Formula	Space group	System	Functional	Remark	Isotropic ¹⁹F hyperfine coupling a [MHz]	Axial ¹⁹F hyperfine coupling b (A∥ = a + 2b) [MHz]
wurtzite gallium nitride	-	fluorine dopant on a nitrogen site complexed with a fluorine dopant on a nitrogen site, charge +1, spin 1/2, about C1 symmetry, nucleus: F with 2 Ga at 1.94 to 2.02 Å and 1 F at 2.22 Å, part of the defect, 4.18 Å from the atom with the most spin	HSE06	this charge is never the stable one; rough, as it's sensitive to the k-mesh; in a test radical the isotropic part was over 25% off the all-electron value	3.89	0.76
monoclinic zirconia	P2_1/c, no. 14	fluorine in an interstitial position complexed with a titanium dopant on a zirconium site, charge -2, spin 1/2, about C1 symmetry, nucleus: F with 3 Zr at 2.21 to 2.38 Å and 5 O at 2.30 to 2.53 Å, part of the defect, 3.26 Å from the atom with the most spin	PBEsol on HSE06 geometries	in a test radical the isotropic part was over 25% off the all-electron value	4.91	3.47